Simulation summary

Within HSE06, a near-interface C dangling bond (three C–Si back bonds) in model 3 of polar-face 4H-SiC/SiO2 after F addition (0.9 Å from the SiO2/4H-SiC(000-1) C-face interface (interface 2), on the 4H-SiC side) (remark: one site in one model; shallow levels aren't counted; a lower structure may be missing; a nearby site is lower; a lower state of another sort isn't counted; includes a wider rearrangement of the stack) is found to have a trap charge state in equilibrium with E_F at E_v of 4H-SiC of 0.00 e and a q at E_F = E_CBM (4H-SiC) of -2 e.